PBE predicts that ordered Sb2Se0.5Te2.5 [Cm] (remark: doubtful: the gap is so narrow that the bands may be inverted) has an electron band mass of 0.14 mₑ.
PBE+D3(BJ) predicts that a 2D sheet of 2H-CdI2 (4L) has an electron band mass of 0.47 mₑ.
r2SCAN gives LaBi3Al4O12 [Im-3m] (remark: doubtful) an electron band mass of 0.31 mₑ.
PBEsol gives Cu3AgCl4 [P-43m] an electron band mass of 0.18 mₑ.
revPBE gives InZnSiN3 [Cc] an electron band mass of 0.21 mₑ.
PBE predicts that Te5Se [P2] (remark: doubtful: the gap is so narrow that the bands may be inverted) has an electron band mass of 0.07 mₑ.
PBE predicts that ordered SrHf0.5Zr0.5O3 [I4/m] has an electron band mass of 0.68 mₑ.
r2SCAN gives ZnSiN2 [P3m1] an electron band mass of 0.26 mₑ.